Within PBE, tetragonal ordered Ga0.8Al0.2P (I-4) (fixed Ga4AlAs5 cell) is found to have an orientationally averaged effective hole mass (harmonic average) of 0.179 m₀.